First-principles data

With DFT (r2SCAN), we obtain for Ti$_{2}$AuSn (space group P4/mmm) a shortest Au–Sn bond length of 2.91 Å and a smallest titanium–titanium separation d$_{min}$ of 2.91 Å.
Calculations on BaSrSi4 (space group C2221) with DFT (r2SCAN) yield an ω$_{p}$ of 0.44 eV, a square root of the mean-square Fermi velocity of 2.29 ×10⁵ m/s, a bulk resistivity × electron mean free path of 627 ×10⁻¹⁶ Ω m², a smallest intraband plasma frequency of 0.39 eV, a largest intraband plasma frequency of 0.48 eV and an electrical resistivity times electron mean free path (ρ·λ) for transport along the best axis of 556 ×10⁻¹⁶ Ω m².
With DFT (r2SCAN), we obtain for TiPtCu$_{2}$ (space group P2$_{1}$/m) a C$_{46}$ of -6.1 GPa.
With r²SCAN+U, we obtain for BiCoF$_{5}$ (space group C2/c) a main component V$_{zz}$ of the EFG tensor at Bi of -16.9 ×10²¹ V/m², an EFG asymmetry parameter η at the Bi site of 0.31, a size of the Bi NMR quadrupolar coupling C$_{Q}$ of 173 MHz, a highest nuclear quadrupole resonance frequency of bismuth of 28.6 MHz, a main component V$_{zz}$ of the EFG tensor at Co of -9.67 ×10²¹ V/m² and an EFG asymmetry parameter η at the Co site of 0.41.
Calculations on HfTa$_{3}$Co$_{2}$ (space group Fmm2) with DFT (r2SCAN) yield a DOS at the Fermi level of 0.83 per eV per atom.
With DFT (r2SCAN), we obtain for LaYZr$_{2}$ (space group P4mm) a ΔH$_{f}$ of 0.15 eV/atom.
With DFT (r2SCAN), we obtain for Ag$_{7}$TeSe$_{3}$ (space group Cm) a partial DOS of Ag 4d states at E$_{F}$ per eV and Ag atom of 0.21, a partial DOS of Te 5s states at E$_{F}$ per eV and Te atom of 0.005, a partial DOS of Te 5p states at E$_{F}$ per eV and Te atom of 1.23 and a partial DOS of Se 4p states at E$_{F}$ per eV and Se atom of 0.92.
With hybrid DFT (HSE06), we obtain for ZnIn2CrF6 (space group I4/mmm) a magnitude of the largest Cr magnetic moment within atomic spheres of 3.12 μ_B.
With DFT (r2SCAN), we obtain for MgMnGa (space group P2$_{1}$/m) a ΔH$_{f}$ of -0.16 eV/atom.
Calculations on La$_{2}$Ni$_{3}$IrSi$_{4}$ (space group P4mm) with DFT (r2SCAN) yield an average partial charge on lanthanum by Bader partitioning of 1.56 e, an average partial charge on nickel by Bader partitioning of -0.58 e, an average partial charge on iridium by Bader partitioning of -1.99 e and an average partial charge on silicon by Bader partitioning of 0.15 e.
With DFT (r2SCAN), we obtain for Ag (elemental silver) (space group R-3m) a CIELAB lightness of 97, a CIE a* of 0.00, a CIELAB b* (+ yellow, − blue) of 2 and a CIELAB chroma C* of 2.
Calculations on FrNH2 (space group P21/m) with r²SCAN shifted to the HSE06 gap yield a refractive index along the b axis at 589 nm of 1.70, a principal refractive index at 589 nm (axis inclined 38° to c) of 1.74 and an index of refraction at 589 nm along a principal axis tilted 26° from a of 1.82.